First-principles data

## AlAuSc2 (P4/mmm, tetragonal), constrained to the Sc2AuIn lattice
HSE06 results
density of states within about 0.2 eV of the Fermi energy: 0.474 states/eV per atom
average Fermi velocity: 5.127 10⁵ m/s

## Al3CuNiPdZr3 (P-6, hexagonal)
HSEsol+SOC results
density of states within about 0.2 eV of the Fermi energy: 0.422 states/eV per atom

## Mg3Y3PtCu2 (P-62m), at 4 GPa
MS2 results
density of states within about 0.2 eV of the Fermi energy: 0.980 states/eV per atom

## Co2MnGe (Fm-3m, cubic)
HSE06 results
density of states within about 0.2 eV of the Fermi energy: 0.440 states/eV per atom
DOS spin polarization near EF: -24.01 %
highest spin moment of any atom: 3.633 μ_B
observed: ordered moment = 3.61 μB (for Mn, spin moment, neutron scattering)